bulk GaSb (F-43m) in which 3.12% of the antimony sites are occupied by germanium (impurity density 5.5×10²⁰ cm⁻³) (neutral dopants in a periodic supercell, lattice constants fixed at the undoped r2SCAN+rVV10 values, without SOC) was studied in TASK on r2SCAN geometries (remark: the same calculation in HSE06 missed its lab check), where its calculated dopant-induced band-gap change ΔEg between host-derived band edges equals -0.029 eV. Within TASK on r2SCAN geometries, InGaZnO4 (R3m) with Te on 11.1% of the In sites (1.4×10²¹ cm⁻³) (crystal with Ga and Zn in separate layers, periodic array of neutral dopants, at the undoped r2SCAN lattice, site symmetry m, no spin-orbit coupling) (remark: the same calculation in HSE06 missed its lab check; another form is close in energy, and other methods may prefer it) is found to have a calculated dopant-induced band-gap change ΔEg between host-derived band edges of 0.160 eV. Within LAK on r2SCAN geometries, crystalline SiGe (F-43m) containing 6.25 Zn_Si impurities per hundred Si sites (1.5×10²¹ cm⁻³) (ordered alloy, periodic dopants in charge state q = 0, undoped lattice parameters from r2SCAN, w/o SOC) (remark: the same calculation in HSE06 missed its lab check) is found to have a calculated dopant-induced band-gap change ΔEg between host-derived band edges of -0.273 eV. Zn2SnO4 (P4122) doped with 1.5×10^21 cm^-3 Zr on Zn sites (6.25% substitution) (periodic supercell, dopant charge state q = 0, site next to 6 O, undoped r2SCAN cell parameters, site point group 2, SOC not included) was studied in LAK on r2SCAN geometries (remark: the same calculation in HSE06 missed its lab check; another form is close in energy, and other methods may prefer it), where its calculated dopant-induced band-gap change ΔEg between host-derived band edges equals 0.035 eV. Within r²SCAN, bulk InAs (F-43m) in which 1.56% of the indium sites are occupied by thallium (impurity density 2.8×10²⁰ cm⁻³) (neutral dopants in a periodic supercell, lattice constants fixed at the undoped r2SCAN+rVV10 values, without SOC) (remark: the same calculation in HSE06 missed its lab check) is found to have a calculated dopant-induced band-gap change ΔEg between host-derived band edges of -0.026 eV. heavily molybdenum-doped ZnO (P63mc, 6.25% of the zinc replaced, 2.6×10²¹ dopant atoms/cm³) (supercell with periodic neutral dopants, lattice constants from r2SCAN for the undoped host, m site, no spin-orbit) was studied in LAK on r2SCAN geometries (remark: the same calculation in HSE06 missed its lab check; another form is close in energy, and other methods may prefer it), where its calculated dopant-induced band-gap change ΔEg between host-derived band edges equals -0.016 eV. 4H-SiC (P63mc) with Bi on 0.781% of the Si sites (3.8×10²⁰ cm⁻³) (periodic array of neutral dopants, site beside 4 C (quasi-cubic), at the undoped r2SCAN lattice, site symmetry 3m, no spin-orbit coupling) was studied in r²SCAN (remark: not checked against measurements; another form is close in energy, and other methods may prefer it), where its calculated dopant-induced band-gap change ΔEg between host-derived band edges equals -0.001 eV. Within HSE06 on r2SCAN geometries, c-Ge (Fd-3m) at a substitutional Ti doping level of 6.8×10²⁰ cm⁻³ (atomic fraction 1.56%) (periodic neutral impurities, r2SCAN lattice of the undoped host, spin-orbit coupling neglected, conduction band minimum taken at the L point) (remark: this method missed its lab check; other states lie between the host-like edges; the band edge that is followed isn't the host's outermost in this method) is found to have a calculated dopant-induced band-gap change ΔEg between host-derived band edges of 0.217 eV. Cd-doped GaAlAs2 (P-4m2, 3.12% of Al sites substituted, 3.4×10²⁰ cm⁻³) (ordered alloy, periodic dopants in charge state q = 0, undoped lattice parameters from r2SCAN, w/o SOC) was studied in LAK on r2SCAN geometries (remark: the same calculation in HSE06 missed its lab check), where its calculated dopant-induced band-gap change ΔEg between host-derived band edges equals -0.090 eV. hexagonal SiC (4H, P6₃mc) containing 3.8×10²⁰ In atoms/cm³ in place of 0.781% of the C atoms (uncharged dopants in a regular array, each on a hexagonal site next to 4 silicon atoms, r2SCAN lattice as before doping, 3m symmetry at the dopant, SOC ignored) was studied in TASK on r2SCAN geometries (remark: not checked against measurements; another form is close in energy, and other methods may prefer it), where its calculated dopant-induced band-gap change ΔEg between host-derived band edges equals 0.040 eV. Within HSE06 on r2SCAN geometries, crystalline ZnSe (F-43m) containing 6.25 As_Se impurities per hundred Se sites (1.4×10²¹ cm⁻³) (neutral dopants arranged periodically, fixed undoped r2SCAN cell, without spin-orbit interaction) (remark: this method missed its lab check) is found to have a calculated dopant-induced band-gap change ΔEg between host-derived band edges of -0.187 eV. Within LAK on r2SCAN geometries, bulk ZnTe (F-43m) in which 1.56% of the tellurium sites are occupied by bromine (impurity density 2.8×10²⁰ cm⁻³) (neutral dopants in a periodic supercell, lattice constants fixed at the undoped r2SCAN+rVV10 values, without SOC) (remark: the same calculation in HSE06 missed its lab check) is found to have a calculated dopant-induced band-gap change ΔEg between host-derived band edges of -0.146 eV. Within TASK on r2SCAN+rVV10 geometries, γ-InSe (R3m) with 3.12 at.% of the Se sublattice occupied by Br (5.3×10^20 cm^-3) (bulk layered crystal, ordered array of neutral dopants, site bonded to 3 In in the upper half of its layer (along z), undoped r2SCAN+rVV10 lattice, site symmetry 3m, no SOC) (remark: the same calculation in HSE06 missed its lab check; another form is close in energy, and other methods may prefer it) is found to have a calculated dopant-induced band-gap change ΔEg between host-derived band edges of -0.030 eV. bulk BAs (F-43m) in which 1.56% of the arsenic sites are occupied by sulfur (impurity density 5.7×10²⁰ cm⁻³) (neutral dopants arranged periodically, fixed undoped r2SCAN cell, without spin-orbit interaction) was studied in r²SCAN (remark: the same calculation in HSE06 missed its lab check), where its calculated dopant-induced band-gap change ΔEg between host-derived band edges equals -0.029 eV. Within LAK on r2SCAN geometries, InAlP2 (P-4m2) with O replacing 1.56% of the P atoms, i.e. 3.4×10²⁰ O atoms per cm³ (ordered alloy, periodic dopants in charge state q = 0, undoped lattice parameters from r2SCAN, w/o SOC) (remark: not checked against measurements; other states lie between the host-like edges) is found to have a calculated dopant-induced band-gap change ΔEg between host-derived band edges of 0.059 eV. HfS2, P-3m1 phase, with 2.08% of Hf replaced by Re (3.1 × 10^20 cm^-3) (non-SOC calculation, bulk layered phase, ordered array of charge-neutral dopants, undoped lattice constants from r2SCAN+rVV10) was studied in TASK on r2SCAN+rVV10 geometries (remark: not checked against measurements; other states lie between the host-like edges), where its calculated dopant-induced band-gap change ΔEg between host-derived band edges equals -0.045 eV. Within r²SCAN, Zn-doped GaAlAs2 (P-4m2, 3.12% of Ga sites substituted, 3.4×10²⁰ cm⁻³) (ordered alloy, periodic dopants in charge state q = 0, undoped lattice parameters from r2SCAN, w/o SOC) (remark: the same calculation in HSE06 missed its lab check) is found to have a calculated dopant-induced band-gap change ΔEg between host-derived band edges of -0.015 eV. bulk AlSb (F-43m) in which 3.12% of the aluminum sites are occupied by cadmium (impurity density 5.4×10²⁰ cm⁻³) (neutral dopants in a periodic supercell, lattice constants fixed at the undoped r2SCAN+rVV10 values, without SOC) was studied in LAK on r2SCAN geometries (remark: the same calculation in HSE06 missed its lab check), where its calculated dopant-induced band-gap change ΔEg between host-derived band edges equals -0.075 eV.